DFT results

We ran DFT-r2SCAN on Zn₃Ga₂Al₃ in Cmcm, No. 63 and found that its average partial charge on zinc by Bader partitioning is -0.33 e, its average partial charge on gallium by Bader partitioning is -0.54 e and its average partial charge on aluminum by Bader partitioning is 0.69 e. When Hf₂V₂C₃ in C2/m, No. 12 is calculated with DFT-r2SCAN, the average partial charge on hafnium by Bader partitioning is 1.79 e, the average partial charge on vanadium by Bader partitioning is 1.20 e and the average partial charge on carbon by Bader partitioning is -1.99 e. We ran DFT-r2SCAN on Mg2Pd4GaSn in R-3m and found that its average partial charge on magnesium by Bader partitioning is 1.61 e, its average partial charge on palladium by Bader partitioning is -0.97 e, its average partial charge on gallium by Bader partitioning is 0.38 e and its average partial charge on tin by Bader partitioning is 0.25 e. We ran DFT-r2SCAN on TiRhIn in P6̄2m, No. 189 and found that its average partial charge on titanium by Bader partitioning is 1.36 e, its average partial charge on rhodium by Bader partitioning is -1.36 e and its average partial charge on indium by Bader partitioning is 0.00 e. We ran DFT-r2SCAN on Ti₂Ir₂Au in P4/mbm, No. 127 and found that its average partial charge on titanium by Bader partitioning is 1.57 e, its average partial charge on iridium by Bader partitioning is -1.33 e and its average partial charge on gold by Bader partitioning is -0.47 e. We ran r2SCAN+rVV10 on FrBeCl3 in C2/m and found that its average partial charge on francium by Bader partitioning is 0.89 e, its average partial charge on beryllium by Bader partitioning is 1.72 e and its average partial charge on chlorine by Bader partitioning is -0.87 e. When FrTl4F5 in C2/m is calculated with DFT-r2SCAN, the average partial charge on francium by Bader partitioning is 0.90 e, the average partial charge on thallium by Bader partitioning is 0.82 e and the average partial charge on fluorine by Bader partitioning is -0.84 e. When ordered AgTe₀.₅SeS₀.₅ in Cmc2₁, No. 36 is calculated with r2SCAN+rVV10, the average partial charge on silver by Bader partitioning is 0.36 e, the average partial charge on tellurium by Bader partitioning is 0.89 e, the average partial charge on selenium by Bader partitioning is -0.46 e and the average partial charge on sulfur by Bader partitioning is -0.68 e. When Zn(C2NF3)2(AsF6)2 in P21/c is calculated with r2SCAN+rVV10, the average partial charge on zinc by Bader partitioning is 1.53 e, the average partial charge on carbon by Bader partitioning is 1.66 e, the average partial charge on arsenic by Bader partitioning is 3.26 e, the average partial charge on nitrogen by Bader partitioning is -1.27 e and the average partial charge on fluorine by Bader partitioning is -0.68 e. When Li₂IrPdN in P4/mmm, No. 123 is calculated with DFT-r2SCAN, the average partial charge on lithium by Bader partitioning is 0.87 e, the average partial charge on iridium by Bader partitioning is 0.13 e, the average partial charge on palladium by Bader partitioning is -0.51 e and the average partial charge on nitrogen by Bader partitioning is -1.36 e. When AgFeMo2O8 in C2/c is calculated with r2SCAN+U, the average partial charge on silver by Bader partitioning is 0.78 e, the average partial charge on iron by Bader partitioning is 2.03 e, the average partial charge on molybdenum by Bader partitioning is 2.78 e and the average partial charge on oxygen by Bader partitioning is -1.05 e. We ran DFT-r2SCAN on LaZnSn in P6₃/mmc, No. 194 and found that its average partial charge on lanthanum by Bader partitioning is 1.46 e, its average partial charge on zinc by Bader partitioning is -0.45 e and its average partial charge on tin by Bader partitioning is -1.01 e.